Computed values

- NiSb3 [No. 204], r²SCAN geometry: LAK + Boltzmann transport with a constant relaxation time (remark: the same calculation in r2SCAN missed its lab check on Hall coefficients for a constant mean free path) ordinary weak-field Hall coefficient at 295 K (negative if electron-like) -3.80 ×10⁻¹⁰ m³/C
- α-cristobalite SiO2(101) surface with 4.9 single silanol groups per nm², C atom (in C10H25HfN2O; bonded to 3 H and N; C-N 1.45 Å) of the adsorbed product of the step O-Hf(NEtMe)3* + tBuOH → O-Hf(NEtMe)2(OtBu)* + HNEtMe (earlier: Hf(NEtMe)4 binds at O-H and loses NEtMe as HNEtMe), adsorbed at an areal density of 0.61/nm²: HSE06 ΔSCF on r²SCAN+rVV10 geometries (remark: not checked against measurements; the product may have lower forms) core-level C 1s binding-energy shift (relative to C bonded to 3 H and N in gaseous Hf(NEtMe)4) 0.19 eV
- isolated slab of 6 cation layers cleaved from bulk brookite TiO2 parallel to (100), 1 adsorbed HF per face per 28 Å² surface unit cell, indices based on a 9.2 × 5.4 × 5.1 Å unit cell: r²SCAN+rVV10 (remark: not checked against measurements; sensitive to the arrangement of H; the k-mesh can miss a band edge) electron affinity (from the bulk band edge, mean of both faces) 5.47 eV
- clean Rh(111), Cl atom (bonded to 3 Rh of the surface; one of 2 alike) of reacted Cl2 (split into 2 × Cl (on Rh)), adsorbed at an areal density of 1.01/nm²: RPBE ΔSCF on r²SCAN+rVV10 geometries (remark: other products may be lower) core-level Cl 2p3/2 binding energy (from the Fermi level, calibrated to one measured line) 198.64 eV
- hafnon (HfSiO4), substitutional N impurity at the O site, q = 0, point group Cs: RPBE at r²SCAN's lattice bond length N-Si (at the defect) 1.703 Å
- thermal atomic layer deposition of ruthenium on Ru(0001) from sequential pulses of ruthenocene, O3 and H2, doses: 10 Pa for 2 s then 100 Pa for 10 s then 100 Pa for 10 s, with 5 s purges: a mean-field microkinetic model on rev-vdW-DF2 (worse than guessing on published processes) (remark: this model missed its lab check; the model has no sink for the precursor's carbon, so any that stays limits growth; self-limited growth) net Ru growth per cycle (300 °C) 2.0 atoms/nm², net Ru growth per cycle (400 °C) 1.8 atoms/nm²
- gas-phase dissociative ionization e⁻ + SiMe2(NMe2) → SiMe2⁺ + NMe2 + 2 e⁻: CCSD(T)//ωB97X-D3(BJ) (remark: not checked against measurements) thermochemical threshold energy at 0 K 10.76 eV
- Al-decorated Σ19 (116)/[1-10] STGB in BCC Mo, substituted for Mo, areal solute concentration 1.63 atoms/nm²: r2SCAN shortest Al-Mo distance 2.57 Å, Bader charge of the Al solute 1.19 e, expansion normal to the boundary, relative to the clean one -0.09 Å
- splitting of cyclo[CH(SiI3)CHCHCHCH] into cyclo[CH(SiI2)CHCHCHCH] and atomic iodine on silicon-terminated MnP-type RhSi(011) (all species adsorbed, axes b < a < c): rev-vdW-DF2 (remark: this method missed its lab check; the barrier may be too low, as DFT didn't follow the whole path) activation barrier from the adsorbed reactant 0.60 eV, energy of the transition state relative to the gas-phase reactant -1.31 eV
- Mo(110) (clean) vs. a-SiO2 (4.1 OH nm⁻²), initial uptake of MoCl5 after the inhibitor butanal (100 Pa; a layer with a one-molecule gap in each cell wherever it stays), under 10 Pa of precursor: transition-state theory on optB88-vdW//r²SCAN+rVV10 (no better than guessing on published processes) (remark: r2SCAN+rVV10 missed its lab check on sticking probabilities; first steps on ideal surfaces, not a film's selectivity; one patch of a glass that a learned potential made; the limits are for a further step that takes 1 s or no time; the slab has a lower form; this approach missed its lab check on selectivity; uptake on Mo(110) is rough; uptake on SiO2 may be too low) lower limit of log10 of the uptake rate on Mo(110) over that on SiO2 (250 °C) -2.8, lower limit of log10 of the uptake rate on Mo(110) over that on SiO2 (400 °C) -3.7, lower limit of log10 of the uptake rate on Mo(110) over that on SiO2 (550 °C) -4.4, upper limit of log10 of the uptake rate on Mo(110) over that on SiO2 (250 °C) 0.0, upper limit of log10 of the uptake rate on Mo(110) over that on SiO2 (400 °C) 0.4, upper limit of log10 of the uptake rate on Mo(110) over that on SiO2 (550 °C) 1.0
- monoclinic (P21/c) HfO2 with Gd on 3.12% and Sc on 3.12% of cation sites and compensating vacancies on 1.56% of O sites, fully relaxed, single Hf30GdScO63 SQS: LDA (remark: not checked against measurements) mean optical permittivity 4.94
- InGaZnO4 (amorphous, low density, 5.24 g/cm³), O atom (bonded to 2 In, 1 Ga and 1 Zn; to 2 In and 1 Ga without the defect; 3.43 Å from the defect) at an O vacancy holding two H (charge +2; as one H on metal and a hydroxyl; the missing O was bonded to 2 Ga and 1 Zn; nearest metals Ga at 1.7 Å, Ga at 1.9 Å, In at 4.0 Å, Ga at 4.0 Å and Zn at 4.2 Å): LAK on r²SCAN geometries (remark: such values missed their lab check; a learned potential made the glass) quadrupole coupling C_Q of ¹⁷O -2.43 MHz
- Mo2N [No. 141], Ti diffusing by the vacancy mechanism, substitutional on the Mo site, paired with V_Mo: RPBE on r²SCAN geometries (remark: not checked against measurements; the host's order may not be its lowest; the perfect host can distort, which makes this less sure; the ideal crystal is unstable in this method; a lower path may be missing; activation energies built on it missed their lab check) migration barrier (within the (001) plane) 2.47 eV, upper bound on the migration barrier (in all three dimensions) 2.52 eV, top of the highest hop in which the guest moves (above the lowest guest-vacancy pair) 2.12 eV
- Al(C2H5)2* + Ta(CH3)3Cl2* -> Al(C2H5)2Cl* + Ta(CH3)3Cl* on Al-terminated Al3Ta (110): harmonic transition-state theory on rev-vdW-DF2 (remark: this method missed its lab check on barriers; an adsorbed state has a lower form, perhaps behind a barrier; a lower minimum lies just before the saddle) log10 of the forward rate constant in s⁻¹ (200 °C, per site at unit coverages) 13.0, log10 of the forward rate constant in s⁻¹ (300 °C, per site at unit coverages) 13.1, log10 of the forward rate constant in s⁻¹ (400 °C, per site at unit coverages) 13.1
- gas-phase dissociative ionization e⁻ + Zr(OEt) → Zr + OEt⁺ (rearranged) + 2 e⁻: PBE0-D3(BJ)//ωB97X-D3(BJ) (remark: not checked against measurements; an atom's spin-orbit lowering may be too small) thermochemical threshold energy at 0 K 11.10 eV
- N–O bond cleavage in adsorbed NO, leaving N* and O*, on NiSi2(111) with Si termination: r²SCAN+rVV10//rev-vdW-DF2 (remark: the same calculation in rev-vdW-DF2 missed its lab check; the surface itself rearranges) activation barrier from the adsorbed reactant 0.40 eV
- OSG (SiCOH) with two methyl groups per three Si atoms (modeled as Si27C18O45H54), reaction Si-O + H2S → Si-SH + H-O of one molecule with one Si-O bond, at one 1.64 Å bond in a bridge with Si–O–Si angle 134°, chosen for an energetically low product, nearest neighbours 3 O and 1 C for the attacked Si and 2 Si for the leaving O: PBE0-D3(BJ) on r²SCAN+rVV10 geometries (remark: the glass is a bond-switching model) theoretical gap of the cell at Γ (before the molecule comes) 7.88 eV, theoretical gap of the cell at Γ (with the molecule beside it, before it reacts) 6.78 eV, theoretical gap of the cell at Γ (at the transition state) 6.15 eV, theoretical gap of the cell at Γ (in the product) 6.86 eV
- gas-phase reaction SnMe3(NiPr2) → SnMe3(NHiPr) + propene: r²SCAN-D4//PBE0-D3(BJ) (remark: not checked against measurements) activation enthalpy at 298 K (one step) 239.1 kJ/mol
- gaseous bis(acetylacetonato)nickel (Ni(acac)2), Ni atom (bonded to 4 O), free molecule: RPBE ΔSCF on r²SCAN+rVV10 geometries (remark: its lab check passed, but lacked some of these elements; its calibration, in a metal, may not carry over; functionals disagree widely; less sure for a transition metal in a compound) core-level Ni 2p3/2 binding energy (from the vacuum level, calibrated to one measured line) 859.38 eV
- a-In–Ga–Zn–O with cation ratio In:Ga:Zn = 1:3:2, O atom (bonded to 1 In and 2 Ga at 1.85 to 2.22 Å), pristine, quenched model 7: HSE06 on r²SCAN geometries (remark: such values missed their lab check; a learned potential made the glass) quadrupole coupling C_Q of ¹⁷O 3.21 MHz
- ZrHfO4 [No. 7], substitutional N impurity at the O site, spin-1/2 center of approximate C1 symmetry in the +2 charge state, on the O site bonded to 2 Hf and 1 Zr (mean bond length 2.11 Å), polar o-phase, Hf and Zr ordered on alternate (001) planes: DD-PBE0 on HSE06 geometries net spin on all the Hf atoms 0.01 electrons, net spin on all the N atoms 0.75 electrons, net spin on all the O atoms 0.24 electrons, net spin on all the Zr atoms 0.00 electrons
- orthorhombic GeSe, H interstitial: DD-RSH-CAM (remark: this method missed its lab check) highest stable charge 1 e, lowest stable charge -1 e
- Si0.5Ge0.5(100)-(2×1):Cl surface (one Cl on each dimer atom) with 6.5 O per nm² then adsorbed, in-plane supercell area: 1.23 nm2: r²SCAN+rVV10 (remark: a rebuilt layer, which a real surface needn't reach; from a provisional projection; one random arrangement of the alloy) mean ICOHP of the intact back bonds to Ge, Si before the modification (surface Si bonded to 1 O of the added atoms) -5.34 eV, mean ICOHP of the intact back bonds to Ge, Si after the modification (surface Si bonded to 1 O of the added atoms) -5.53 eV
- the gas-phase dissociation Mo(MeCp)2 → Mo(MeCp) + MeCp: r²SCAN-D4//ωB97X-D3(BJ) (remark: not checked against measurements) bond dissociation energy at 0 K 5.15 eV
- Zn_Ta in TaSi2(10-12) (Si-terminated, site depth 3.3 Å): RPBE on rescaled rev-vdW-DF2 geometries (remark: the same calculation in rev-vdW-DF2 missed its lab check on pure metals) substitution energy (Zn taken from solid Zn, Ta returned to solid Ta) 3.10 eV, segregation energy (from the like site 4.2 Å deep, negative if this site is favored) -0.50 eV
- gas-phase dissociation BCl2(OiPr)⁻ → BCl(OiPr)⁻ (as loosely held pieces) + Cl: ωB97M-V//ωB97X-D3(BJ) (remark: not checked against measurements; the ion is at best metastable; a dipole-bound anion wouldn't show in this basis) dissociation energy at 0 K 3.53 eV
- zinc blende AlN with Mg on 25% of the cation sites and Ti on 25% of the cation sites, stress-free, one quasi-random Al24Mg12Ti12N48 cell: r2SCAN (remark: not checked against measurements) lattice constant a 4.507 Å
- 4H-SiC [No. 186], B interstitial, total spin moment of 1 μB in the 0 charge state and 0 μB in the -1 charge state: HISS (remark: one charge is never the lowest (negative U); such values missed their lab check) vertical photoionization energy (electron release from charge -1) 1.90 eV, vertical emission energy if radiative (hole capture at charge -1) 1.78 eV
- unmodified WO3(001) in the monoclinic phase, ordered monolayer of the sulfonic acid C6H6O3S (R-SO3H → RSO3* + H*, R = phenyl, H* on a surface anion), grafting density 3.69 molecules/nm², 2 per simulation cell: optB88-vdW on rev-vdW-DF2 geometries (remark: this kind of calculation missed its lab check; such changes were mostly too negative; protons moved, so the layer isn't quite the equation's product) change in work function on coating (the step in the vacuum level, with no band bending) -2.61 eV
- ionizing collision of an electron with a free WF3(OH) molecule producing WF2(OH) + F⁺ + 2e: CCSD(T)//ωB97X-D3(BJ) (remark: not checked against measurements; a ground state's spin is unsure) thermochemical threshold energy at 0 K 22.84 eV
- an O vacancy with added F near the interface of HfO2 on Si(001), 0.3 Å into the amorphous HfO2 from interface 1, the upper (001) face of Si against HfO2: r2SCAN (remark: one site in one model; the defect moves or rebonds away from this site; a nearby site is lower; not checked against measurements) binding energy (positive if bound) relative to a free F atom (charge 0 before and after) 4.65 eV, binding energy (positive if bound) relative to a free F atom (Fermi level at the VBM of Si) 5.90 eV, binding energy (positive if bound) relative to a free F atom (Fermi level at mid-gap of Si) 5.52 eV, binding energy (positive if bound) relative to a free F atom (Fermi level at the CBM of Si) 5.14 eV
- In2O3 (cubic, Ia-3) with 6.25% Zr occupancy of the In sublattice (1.9×10²¹ cm⁻³), periodically repeated neutral dopants, site with 6 O neighbors and point symmetry 2, r2SCAN lattice constants of the pristine host, no SOC: r2SCAN (remark: not checked against measurements; another form is close in energy, and other methods may prefer it) shift on doping of the lowest level into which the valence band edge splits -0.157 eV, spectral weight of the lowest level into which the valence band edge splits 36 %, shift on doping of the second-lowest level into which the valence band edge splits -0.067 eV, spectral weight of the second-lowest level into which the valence band edge splits 53 %